non-crystalline In-Ga oxide of metal composition In:Ga = 1:2, O atom (bonded to 3 Ga; 2.99 Å from the defect) at an O vacancy (charge 0; the missing O was bonded to 1 In and 2 Ga; nearest metals Ga at 1.7 Å, In at 1.8 Å, Ga at 2.4 Å, Ga at 3.4 Å and Ga at 3.4 Å); DFT-r2SCAN (remark: not checked against measurements; a learned potential made the glass; it may ionize in a larger cell; with the core hole its sign may differ); O 1s binding energy shift in the initial-state approximation, relative to the O mean in the pristine film: -0.32 eV; initial-state O 1s core-level binding energy shift relative to the same atom in the defect-free structure: -0.33 eV
O vacancy holding one H in amorphous In-Al oxide (In:Al = 2:1), averaged across sites; DFT-HSE06 (remark: a learned potential made the glass; not checked against measurements); reaction energy (eV/H) for vacancy filling from gaseous H2, empty q = 0, filled q = +1, Fermi level pinned at the CBM, negative = favorable: -0.30 eV; reaction energy (eV/H) for vacancy filling from gaseous H2, empty q = +2, filled q = +1, Fermi level pinned at the CBM, negative = favorable: -0.16 eV
W(CH3)6(a) → W(CH2)(CH3)5(a) + H(a) on Si-terminated t-WSi2(112) predosed to a coverage of 4.8 I atoms/nm², in-plane cell area 1.24 nm²; rev-vdW-DF2 (remark: this method missed its lab check on clean surfaces' barriers; the surface itself rearranges; the layer rearranges into a higher form than its reference, and a lower one may exist; a lower path, on which other bonds change too, may exist; only an estimate, as no saddle converged; the clean surface's value is doubtful); ΔΔE_TS (covered − clean, each vs. gas phase): 2.15 eV
clean (111) surface of Cu, reaction MoF6 → MoF5* + F* (dissociative adsorption), A = 0.88 nm² per surface cell; rev-vdW-DF2//r2SCAN+rVV10 (remark: not checked against measurements; the path was followed in a higher electronic state); reaction energy from separated reactants to product: 0.25 eV
amorphous Si2N2O with 1.7 NH2, 3.4 OH and 3.4 NH per nm², etch step (*NH)(*O)Si(OH)2 + H2O(g) → (*NH)Si(OH)3 + *OH (H2O breaking the Si-O back bond, with a neighbouring group of the surface as the proton's relay; once the site has reacted with 1 H2O), at the Si that starts bonded to O at 1.62, O at 1.63, O at 1.66 and N at 1.71 Å, whose 1.66 Å bond breaks, 1.18 nm² cell; transition-state theory on r2SCAN+rVV10 (remark: this method missed its lab check on barriers; its edge-sharing tetrahedra may be unusually reactive; one patch of a glass that a learned potential made; one site of one small amorphous model; the surface is metastable, as it has a lower form); common logarithm of the rate in s⁻¹ per empty site for crossing the barrier from the gas at 1 Torr and 250 °C: -10.9; common logarithm of the rate in s⁻¹ per empty site for crossing the barrier from the gas at 1 Torr and 600 °C: -5.8; decadic logarithm of the barrier-crossing rate constant in s⁻¹ from the adsorbed state at 25 °C: -21.5; decadic logarithm of the barrier-crossing rate constant in s⁻¹ from the adsorbed state at 250 °C: -7.2; decadic logarithm of the barrier-crossing rate constant in s⁻¹ from the adsorbed state at 600 °C: 0.4
rearranged form of amorphous HfO2 with F, then modified (added HF: 0.8 per nm²), recoil ejection of OH from the surface, OH with 2 O-Hf bonds to the surface given 11.13 eV of translational energy straight out along the normal, its O starting 2.52 Å under the highest atom, single run in a 1.19 nm² cell at 0 K; r2SCAN molecular dynamics (remark: a learned potential made the glass); net spin moment inside the atomic spheres of the OH at 4.75 fs: 0.00 μ_B; net spin moment inside the atomic spheres of the OH at 9.24 fs: 0.00 μ_B; net spin moment inside the atomic spheres of the OH at 15.04 fs: 0.00 μ_B; net spin moment inside the atomic spheres of the OH at 21.6 fs: 0.00 μ_B; net spin moment inside the atomic spheres of the OH at 29.87 fs: 0.32 μ_B; net spin moment inside the atomic spheres of the OH at 40.35 fs: 0.46 μ_B
IrAl (space group Pm-3m, cubic), substitutional Y impurity at the Al site; RPBE on r2SCAN geometries (remark: not checked against measurements); defect formation energy of dissolved Y, chemical potentials fixed by bulk Y and bulk Al: 1.51 eV
amorphous Ga2O3, O atom (bonded to 3 Ga at 1.81 to 2.09 Å), non-defective cell, melt-quench realization 8; LAK on r2SCAN geometries (remark: such values missed their lab check; a learned potential made the glass); NQCC C_Q for ¹⁷O: -5.21 MHz
pristine InAs(110), etch step HCl(g) → Cl (on 1 In) + H (on 1 As) (HCl splitting its H-Cl bond, starting over In and As), simulation cell of 1.57 nm²; r2SCAN+rVV10 (remark: not checked against measurements); binding energy of the reactant to the surface (negative if bound): -0.57 eV; product energy relative to the separated reactants: -1.03 eV; energy of the same dissociation from the separated reactants to its lowest product found, which may be bonded otherwise than in the equation: -1.21 eV
alpha-Al2O3 (0001) after chlorination, with 5.1 singly coordinated Cl and 5.1 bridging OH per nm², etch step *AlCl + *OH + HF(g) → *AlCl-F + H2O(g) (HF turning OH into H2O), simulation cell of 1.37 nm²; r2SCAN+rVV10; Δμ per cell along the outward normal (final minus initial surface, any gaseous product removed): -0.05 e Å
near-interface O vacancy in SiO2/Si(001), 0.0 Å into the Si from interface 1, total charge 0, reaction: among the atoms of Si-Si + HCl, a step that breaks Si-Si and Cl-H and forms Si-H, Si-H and Si-Cl; DFT-r2SCAN (remark: one path at one site in one model; not checked against measurements); reaction energy ΔE_r (E_FS − E_IS): 0.54 eV
crystalline InGaZnO4 (R3m) containing 4.9×10²⁰ cm⁻³ of substitutional W on 4% of the In positions, Ga and Zn in separate layers, periodic neutral dopants, undoped r2SCAN lattice, site symmetry 3m, no SOC; LAK on r2SCAN geometries (remark: not checked against measurements; dopant states pin the Fermi level, so the carrier count is an estimate); mean energy of the lowest W d resonance in the majority spin channel of the conduction band relative to the VBM: 2.20 eV; bottom of the lowest W d level in the majority-spin channel of the conduction band, relative to the valence band maximum: 2.18 eV; maximum energy of the lowest majority-spin W d-like conduction-band resonance above E_VBM: 2.27 eV; lowest majority-spin W d-level occupancy in the CB: 100 %; tungsten share of the lowest majority-spin W d band in the conduction band: 73 %
aluminum arsenide (AlAs), substitutional O impurity at the As site, total magnetic moment 0 μB for q = +1 and 1 μB for q = 0; HISS (remark: such values missed their lab check); vertical PL energy, conduction band electron captured by the defect at q = +1: 0.30 eV; vertical photoionisation energy for electron release from charge state 0: 1.32 eV; vertical emission energy for radiative hole capture at charge state 0: 1.06 eV; vertical photoionization energy for hole emission from charge state +1: 2.08 eV
a 5-atom Zn cluster on monolayer 1T-PtSe2, lowest heaped or upright form; r2SCAN+rVV10; d_min(Zn-Zn) in the cluster: 2.50 Å; nearest-neighbor distance to a surface Se atom: 2.65 Å; Bader net charge on the supported cluster (positive = electron-deficient): 1.22 e; net Hirshfeld spin moment of the cluster: 0.0 μ_B; cluster–substrate binding energy excluding the relaxation of the detached cluster (positive = bound): 2.28 eV
cubic La2O3 (space group Ia-3), Ta on La's site, on the 24d site with 6 O neighbours at a mean 2.45 Å, in the growth that favours it most, with chemical potentials relative to the elements of 0 eV for Ta and -1.67 eV for La; r2SCAN with HSE06 band edges (remark: a lower state may be missing; not checked against measurements); formation energy at the VBM for charge state +2: -6.20 eV; defect formation energy at mid-gap: -1.28 eV
gas-phase proton-transfer reaction Mo(OH)F5 + H2O → Mo(OH)2F4 + HF; ωB97M-V//ωB97X-D3(BJ) (remark: this method missed its lab check on activation energies); enthalpy of activation at 298 K (singlet pathway, from separated reactants): 46.8 kJ mol⁻¹
nickel monosilicide (NiSi) (space group Pnma, orthorhombic), pair of substitutional Ge on the Si site and off-centre substitutional C on the Ni site, isostructural with MnP, 96 atomic sites per supercell; DFT-r2SCAN; pair separation r(Ge–C) for the most stable structure identified: 3.04 Å
interstitial F at the (10-12) twin boundary in WC-type TaN, most stable interstitial site, one solute atom per 0.69 nm²; DFT-r2SCAN (remark: not checked against measurements); energy of the segregated solute minus that of the solute at an interstitial site in bulk TaN: -3.39 eV
shorted metal-ferroelectric-metal structure of Pca2_1 Hf0.5Zr0.5O2(001) with W(110) as top and bottom electrodes, bcc W strained to fit an ordered-alloy film of 8 cation layers, sharp interfaces, single domain, P defined relative to cubic fluorite, top-electrode interface with 100% Sc substitution in the outermost cation layer and 1/2 O removed per substituent, poled toward the top electrode; PBEsol on r2SCAN+rVV10 geometries (remark: not checked against measurements; the film became distorted at an interface); out-of-plane electric field in the film (negative when opposite to the polarization): -3.0 MV/cm
gaseous Mo(PH3), name: (phosphine)molybdenum; r2SCAN-D4//ωB97X-D3(BJ) (remark: not checked against measurements; a species has a lower, rearranged form); adiabatic EA with the anion optimized to a complex of weakly interacting fragments: 0.27 eV
ruthenium aluminide (RuAl) (space group Pm-3m, cubic), La diffusion via vacancies, from substitutional La on the Ru sublattice plus an Ru vacancy, the most stable pair having La on an Al site; PBEsol on r2SCAN geometries (remark: not checked against measurements; the host rearranges differently round the pair and the lone vacancy); binding energy of the solute–vacancy pair (positive values mean binding): 0.99 eV
0.5 ML O(3-fold hollow)/W(110)-(2×1), O atom (in ClMoO2; bonded to Mo, and to W of the surface) of reacted MoO2Cl2 (split into ClMoO2 (on W) and Cl (on W)), θ = 0.88 nm⁻²; RPBE ΔSCF on r2SCAN+rVV10 geometries (remark: not checked against measurements; other products may be lower); O 1s BE shift (after adding the work function of the surface without adsorbates, reference: O attached to Mo in MoO2Cl2 vapor): -2.95 eV
gas-phase oxidative addition of H2S to RhCl3 to form RhH(SH)Cl3; ωB97M-V//ωB97X-D3(BJ) (remark: this method missed its lab check on activation energies; a ground state's spin is unsure); enthalpy of activation at 298 K (singlet pathway, from separated reactants): 65.5 kJ mol⁻¹
Pd2Al3 (space group P-3m1), free-standing 0.42 nm thick (11-20) film, 2 atomic layers; DFT-r2SCAN; density of states at the Fermi level: 0.720 states/(eV atom)